Calculated properties

crystal, case, functional, remark, result
"unpassivated, adsorbate-free Si(001) surface, 2×1", "reaction Si3H8(g) → Si3H7* + H* (dissociative adsorption) at neighbouring atoms of two dimers in one row (bare Si and bare Si), 2.36 nm² cell", rev-vdW-DF2//r²SCAN+rVV10, r2SCAN+rVV10 missed its lab check on barriers, activation barrier (from the adsorbed state) 0.28 eV; transition-state energy (relative to the separated reactants) -0.50 eV; overall barrier (largest rise from any state to a later one) 0.28 eV
"a-InGaZnO4 (low density, 5.24 g/cc)", "H atom (neighbours In at 1.79 Å (which has 5 O), In at 1.92 Å (4 O); nearest O at 2.35 and 2.37 Å) at interstitial H (charge -1; as H on metal; nearest metals In at 1.8 Å, In at 1.9 Å, Zn at 2.6 Å, Ga at 2.8 Å and In at 3.4 Å)", LAK on r²SCAN geometries, "such values missed their lab check, which had only other elements; a learned potential made the glass; usually not the lowest form at this charge; includes a lasting rearrangement of the glass", quadrupole coupling C_Q of ²H 0.060 MHz; field-gradient asymmetry η 0.44